Formula  System  Functional  Remark  Result
rock salt AlN with Ca on 16.7% of the cation sites and Sn on 16.7% of the cation sites  stress-free, one quasi-random Al32Ca8Sn8N48 cell  r2SCAN+rVV10  -  Q_Bader(Al), mean 2.51 e; Q_Bader(Sn), mean 2.15 e; Q_Bader(Ca), mean 1.41 e; Q_Bader(N), mean -2.27 e
Ga-Zn-O in the amorphous phase (Ga:Zn at. ratio 1:1)  Ga atom (bonded to 4 O; 3.05 Å from the defect) at an O vacancy holding two H (charge +2; as one H on metal and a hydroxyl; the missing O was bonded to 1 Ga and 2 Zn; nearest metals Ga at 1.7 Å, Zn at 2.1 Å, Zn at 2.1 Å, Zn at 2.9 Å and Zn at 3.8 Å)  DFT-r2SCAN  not checked against measurements; a learned potential made the glass; without the cell's charged background, about 0.2 eV higher per unit of positive charge; with the core hole its sign may differ  Ga 1s BE shift (initial state only) vs. mean Ga BE of the defect-free film -0.25 eV; defect-induced initial-state shift in the Ga 1s binding energy of the same atom 0.39 eV